Calculations on Ni-site Au in tetragonal Ir2Ni (I4/mmm, #139) (1 out of 9) with DFT-PBEsol yield an electronic DOS in a window of about ±0.4 eV centered on the Fermi energy of 1.263 states/eV per atom. With r2SCAN+rVV10, we obtain for a neutral S-on-Pt antisite in PtSTe (C2/m) (36-atom cell) an electronic DOS in a window of about ±0.4 eV centered on the Fermi energy of 0.256 states/eV per atom. Calculations on Mn-site Cu in tetragonal MnV2O4 (I4_1/amd, #141) (1 out of 4) with WC (remark: not the ground state) yield an electronic DOS in a window of about ±0.4 eV centered on the Fermi energy of 0.734 states/eV per atom, a spin polarization P close to the Fermi level of 85.34 %, a total magnetic moment per cell of 29.65 μ_B and a largest on-site spin moment of 4.448 μ_B. Calculations on Al-site Tl in monoclinic Ti4Al (C2/c, #15) (1 out of 6) with mBEEF (remark: doubtful: the average over energy may be far from the value at the Fermi level itself, and can even change the other way) yield an electronic DOS in a window of about ±0.4 eV centered on the Fermi energy of 1.226 states/eV per atom. Calculations on Fe substituting for Ni (next to 1 Co, 1 Ge, 7 Ni and 4 Si) in CoNi7Si2Ge2 (Pm) (1 in 14) with MGGAC yield an electronic DOS in a window of about ±0.4 eV centered on the Fermi energy of 0.536 states/eV per atom. With BEEF-vdW, we obtain for monoclinic Y3Zn2Al7 (C2/m, #12) an electronic DOS in a window of about ±0.4 eV centered on the Fermi energy of 0.364 states/eV per atom. With r2SCAN+D3(BJ)-ATM, we obtain for tetragonal Pd6CuGa (P4/mmm, #123) an electronic DOS in a window of about ±0.4 eV centered on the Fermi energy of 0.832 states/eV per atom. With DFT (r2SCAN), we obtain for tetragonal Sc8Sn3Bi (I4mm, #107) an electronic DOS in a window of about ±0.4 eV centered on the Fermi energy of 0.735 states/eV per atom and a mixing energy relative to Sc2Sn and Sc2Bi in the P4/nmm structure of -9.305 meV/atom.